First-principles data

Q: What does RPBE//rev-vdW-DF2 give for the reaction Rh(hfac)(CO)2* → Rh(CO)2* + hfac* on Rh(111) precovered with 23.5 B per nm² (1.57 nm² cell, hfac: hexafluoroacetylacetonate) (remark: the surface itself rearranges; the layer has a lower arrangement that the search missed; the saddle has no imaginary mode on a rigid slab; the search may have missed a lower arrangement of the layer; DFT didn't follow the whole path; an earlier saddle may be higher)?
A: The forward activation barrier from the adsorbed reactant is 0.90 eV.

Task: estimate the optB88-vdW//rev-vdW-DF2 result for bond cleavage in H₂O* yielding OH* and H* on the (110) facet of Mo after preadsorption of 2.3 C5H4Et per nm² (surface cell area 1.75 nm²) (remark: the same calculation in rev-vdW-DF2 missed its lab check on clean surfaces' barriers).
Answer: forward activation barrier from the adsorbed reactant 0.26 eV and activation barrier for the back reaction starting from separately adsorbed products 1.84 eV

Q: What does RPBE//rev-vdW-DF2 give for CH_ads → C_ads + H_ads on Ir(111) (O precoverage = 9.7 nm⁻²) (surface cell area 1.03 nm²) (remark: the layer rearranges into a higher form than its reference, and a lower one may exist; the barrier may be too high, as the path starts above the reactants' lowest state; the search may have missed a lower arrangement of the layer)?
A: The forward activation barrier from the adsorbed reactant is 1.75 eV and the activation barrier for the back reaction starting from separately adsorbed products is 0.09 eV.

Task: estimate the r2SCAN+rVV10//rev-vdW-DF2 result for the reaction Al(CH3CH(CH2)CH3)F* → Al(CH3CH(CH2)CH3)* + F* on Al-terminated NiAl(100) (remark: the same calculation in rev-vdW-DF2 missed its lab check).
Answer: forward activation barrier from the adsorbed reactant 0.50 eV

Q: What does rev-vdW-DF2 give for the reaction CH3OH* → CH3O* + H* on Ru(10-15) precovered with 1.8 (Cp) per nm² (1.69 nm² cell) (remark: this method missed its lab check on clean surfaces' barriers)?
A: The forward activation barrier from the adsorbed reactant is 0.56 eV and the activation barrier for the back reaction starting from separately adsorbed products is 1.48 eV.

Task: estimate the RPBE//rev-vdW-DF2 result for SiH₂I₂(ads) → SiHI₂(ads) + H(ads) on MoSi₂(112) (tetragonal, Si termination, Cl precoverage 8.1 nm⁻²) (surface cell area 1.24 nm²) (remark: the surface itself rearranges; the layer has a lower arrangement that the search missed; the layer rearranges into a higher form than its reference, and a lower one may exist; may include a further rebuilding of the surface; the reactant is unbound in this method, so this means little).
Answer: forward activation barrier from the adsorbed reactant 3.04 eV

Q: What does r2SCAN+rVV10//rev-vdW-DF2 give for the surface reaction CH₃CH* → CH₂CH* + H* over θ-CuAl₂(101) (Al/Cu termination) (remark: the same calculation in rev-vdW-DF2 missed its lab check)?
A: The forward activation barrier from the adsorbed reactant is 1.06 eV.

Q: What does r2SCAN+rVV10//rev-vdW-DF2 give for the splitting of surface-bound CoH(PF₃)₄ into surface-bound Co(PF₃)₄ and H on the Co/Si-terminated (100) face of CoSi already carrying 2.6 PF₃ adsorbates per square nanometer (surface cell area 1.56 nm²) (remark: the same calculation in rev-vdW-DF2 missed its lab check on clean surfaces' barriers; the energy of spin polarization is rev-vdW-DF2's; the slab's lower magnetic state isn't used)?
A: The forward activation barrier from the adsorbed reactant is 0.69 eV.

Q: What does RPBE//rev-vdW-DF2 give for the surface reaction Mo(NH₃)Br₃(ads) → Mo(HBr)(NH₂)Br₂(ads) on Mo/N-terminated β-Mo₂N(001) (remark: the barrier may be too low, as DFT didn't follow the whole path; the barrier may be far too high, as the path may not begin at the reactant's lowest pose)?
A: The forward activation barrier from the adsorbed reactant is 2.08 eV.